With SevenNet-0 (machine-learned potential), we obtain for rubidium hexafluorouranate(IV) in P-62m, #189 a formation energy of -3.3 eV per atom.
With PET-OMAD-S (machine-learned potential), we obtain for Ag₂CdSnSSe₃ in Amm2, #38 a formation energy of -0.3 eV per atom.
Calculations on Nb₃CrAl₂Si₂ in P3m1, #156 with HSE06 yield a formation energy of 0.0 eV per atom.
Calculations on Na₂MnSnS₄ in I-4, #82 with PBEsol yield a formation energy of -0.8 eV per atom.
With HSE06+D3(BJ), we obtain for B₄N₂PAs in Pmm2, #25 (remark: doubtful: it includes the strain energy of another functional's geometry) a formation energy of -0.1 eV per atom.
Calculations on Zn2SiSe4 in I-42d with HSE06 yield a formation energy of -0.6 eV per atom.
Calculations on In₃S₄ in Fd-3m, #227 with r2SCAN yield a formation energy of -0.7 eV per atom.
Calculations on Fr2CuCl5 in P4/mmm with PBEsol yield a formation energy of -1.2 eV per atom.
With rev-vdW-DF2, we obtain for TiSn₃SSe₇ in Pm, #6 a formation energy of -0.5 eV per atom.
With PET-MAD-S 1.6 (machine-learned potential), we obtain for CdZn₄S₃Se₂ in I-4m2, #119 a formation energy of -0.9 eV per atom.
With HSE06, we obtain for TaRuCoAl in Pmmm, #47 (remark: doubtful: it includes the strain energy of another functional's geometry) a formation energy of -0.6 eV per atom.
Calculations on CdTlSbS in R3m with PBEsol yield a formation energy of -0.1 eV per atom.
With r2SCAN, we obtain for TaNb2Mo3 in I4/mmm a formation energy of -0.2 eV per atom.
Calculations on Fe₆PbSi in R-3m, #166 with PBEsol yield a formation energy of 0.0 eV per atom.
Calculations on nitinol in P4/nmm, #129 with MS0 yield a formation energy of -0.3 eV per atom. In experiments on TiNi (phase not stated), the formation enthalpy is -0.3448 eV/atom (298 K).
Calculations on Pb2CdSnSe2S2 in Pm with HSE06 (remark: doubtful: it includes the strain energy of another functional's geometry) yield a formation energy of -0.5 eV per atom.
With r2SCAN+D3(BJ), we obtain for BiAlF₆ in R-3, #148 (remark: doubtful: it includes the strain energy of another functional's geometry) a formation energy of -3.2 eV per atom.
With rev-vdW-DF2, we obtain for CuNb₂Sb₃ in P-4m2, #115 a formation energy of -0.1 eV per atom.
With PBEsol, we obtain for InNbO4 in P-1 a formation energy of -2.3 eV per atom.
Calculations on RbNa₂Bi in Pmmn, #59 with SG4 yield a formation energy of -0.3 eV per atom.
Calculations on ZnIn₃AsSe₄ in P1, #1 (P1-type order, 39% pairs of dissimilar atoms) with PBEsol+D3 (remark: doubtful: it includes the strain energy of another functional's geometry) yield a formation energy of -0.5 eV per atom.
Calculations on SnSi5 in Fmm2 with vdW-DF-cx (remark: doubtful: it includes the strain energy of another functional's geometry) yield a formation energy of 0.2 eV per atom.
Calculations on C12H12Br12 in P-1 with rVV10 yield a formation energy of -0.1 eV per atom.
Calculations on rock-salt vanadium carbide with PET-MAD-S 1.6 (machine-learned potential) yield a formation energy of -0.6 eV per atom. When it is measured, the formation enthalpy is -102.6 kJ/mol (NaCl type).